Simulation summary

According to RPBE, Si substituting for Al at the Σ5 (310)[001] symmetric tilt grain boundary in L12 Al3Sc (0.95 solute atoms per nm²) (remark: not checked against measurements) has a segregation energy from the same sort of site in bulk Al$_{3}$Sc (negative if bound) at the most stable site of -0.50 eV.